compound	symmetry	case	functional	remark	result
trigonal Pd2AuTe6	P-31c, #163	-	WC	doubtful: it includes the strain energy of another functional's geometry	relative energy taking the P-31m atomic ordering with 67% unlike-species pairs as zero 2.456 meV/atom
trigonal Sn2WMoSe8	P3m1, #156	+4.5% shear, axes [0001] and [1-100]	BEEF-vdW	-	density of electronic states g(E) within roughly 0.4 eV on either side of the Fermi level 0.276 states/eV per atom
tetragonal TiNbCo2Si4	P-4m2, #115	-	SevenNet-0 (machine-learned potential)	-	G_VRH 38.81 GPa; Hill Young's modulus E_H 108.7 GPa; elastic stiffness coefficient c11 209.5 GPa; elastic stiffness coefficient c12 191.1 GPa; elastic stiffness coefficient c13 144.5 GPa; elastic stiffness coefficient c33 269.6 GPa
CuIn2Bi	R3m	+1.2% biaxial strain in the (0001) plane	r²SCAN	-	density of electronic states g(E) within roughly 0.2 eV on either side of the Fermi level 0.405 states/eV per atom; mean Fermi velocity ⟨v_F⟩ 9.521 10⁵ m/s; average in-plane stress (tensile positive) 0.922 GPa
rhombohedral LiMgSeH	R-3m, #166	-	r²SCAN	-	computed energy band gap 3.30 eV
trigonal TaWSi3C5	P3m1, #156	-	PET-OMat-S (machine-learned potential)	-	atomic volume 11.7 Å^3/atom
orthorhombic Mg6Zr3Sc5	Amm2, #38	25% unlike-species pairs, Amm2 ordering	PBEsol	-	density of electronic states g(E) within roughly 0.4 eV on either side of the Fermi level 0.913 states/eV per atom; relative energy taking the Amm2 atomic ordering with 62% unlike-species pairs as zero 9.061 meV/atom
tetragonal Mn3Ag2	I4/mmm, #139	-	PBEsol	doubtful	min. optical phonon freq. at Γ (imag. as negative) 79.36 cm⁻¹
C6H12N2PdS4	P-1	-	HSE06+D3	-	computed E_g^dir 3.580 eV
Mn2NiO2F5	P-1	-	PBE+U	-	maximum local spin moment 3.890 μ_B
monoclinic SbNSe	P21/c, #14	-	r2SCAN+D3(BJ)	-	computed energy band gap 1.13 eV
MnAg5	Cmmm	-	LDA	-	density of electronic states g(E) within roughly 0.2 eV on either side of the Fermi level 0.421 states/eV per atom; spin polarisation near the Fermi level -31.96 %; maximum local spin moment 4.048 μ_B
tetragonal LaCdIn5	P4/mmm, #123	-	optB88-vdW	without LO-TO splitting	top zone-centre optical mode 141 cm⁻¹
trigonal Si3C2Sn	P3m1, #156	P = 8 GPa	r2SCAN+SOC	-	density of electronic states g(E) within roughly 0.4 eV on either side of the Fermi level 0.120 states/eV per atom
Y3RhAgPdGa3	P-6	-1.5% uniaxial strain along [11-20]	HSE06	-	atomic volume 19.9 Å^3/atom
CoNi7	P-6m2	-	HSE06	-	magnetization M 0.94 μB per atom